4H-silicon carbide, defect pair of O on the C site and a Si antisite on the C site (O$_{\mathrm{C}}$–Si$_{\mathrm{C}}$), 4H polytype, charge +1, spin 1/2, on the hexagonal site of C and the quasi-cubic site of C, about Cs symmetry, nucleus: Si with 4 C at 1.88 to 1.89 Å, 2.94 Å from the atom with the most spin
functional: HSE06 hybrid DFT
remark: this charge is never the stable one; the isotropic part lacks core polarization
eigenvalue of A(²⁹Si) closest to zero: -25.1 MHz
intermediate-magnitude principal value of the ²⁹Si hyperfine tensor: -26.2 MHz
largest-magnitude principal component of A(²⁹Si): -32.5 MHz

diamond cubic Si (Fd-3m), Sn on Si's site next to interstitial Cr, charge +1, spin 5/2, about C2v symmetry, nucleus: Si with 4 Si at 2.34 to 2.36 Å, 4.54 Å from the atom with the most spin, mean of 4 alike
functional: HSE06 hybrid DFT
remark: the isotropic part lacks core polarization
eigenvalue of A(²⁹Si) closest to zero: -2.24 MHz
intermediate-magnitude principal value of the ²⁹Si hyperfine tensor: -2.38 MHz
largest-magnitude principal component of A(²⁹Si): -2.94 MHz